Calculated properties

[r2SCAN+rVV10] Au2SbAsTe2 (Cc): shear modulus = 24 GPa
[DFT (PBEsol)] ZrSiO (#129): shear modulus = 120 GPa, elastic modulus = 296 GPa
[r2SCAN meta-GGA] MnPtSi (F-43m): shear modulus = 33 GPa, elastic modulus = 91 GPa
[r2SCAN+rVV10] MgAuSb (F-43m): shear modulus = 29 GPa, elastic modulus = 77 GPa
[r2SCAN meta-GGA] TbGaAl (P-6m2): shear modulus = 57 GPa, elastic modulus = 137 GPa
[r2SCAN meta-GGA] Fr4SeCl2 (#65): shear modulus = 3 GPa, elastic modulus = 9 GPa
[r2SCAN meta-GGA] CaBeGe (#109): shear modulus = 49 GPa, elastic modulus = 117 GPa
[r2SCAN meta-GGA] MgTi5N6 (#12): shear modulus = 201 GPa, elastic modulus = 485 GPa
[r2SCAN meta-GGA] CuMgVO4(OH) (#19): shear modulus = 51 GPa, elastic modulus = 127 GPa
[r2SCAN meta-GGA] Mg3Nb2O8 (C2/m): shear modulus = 57 GPa, elastic modulus = 147 GPa
[r2SCAN meta-GGA] HgSnF6 (#148): shear modulus = 11 GPa, elastic modulus = 27 GPa
[r2SCAN+rVV10] NaBeP (P4/nmm): shear modulus = 42 GPa, elastic modulus = 100 GPa
[r2SCAN meta-GGA] HfZrO (#157): shear modulus = 104 GPa, elastic modulus = 261 GPa
[r2SCAN+rVV10] Li2Sc2O (Fd-3m): shear modulus = 16 GPa, elastic modulus = 44 GPa
[r2SCAN meta-GGA] Ca6GeO8 (#225): shear modulus = 76 GPa, elastic modulus = 186 GPa
[r2SCAN+U] CsBaCuO2 (#62): shear modulus = 19 GPa, elastic modulus = 49 GPa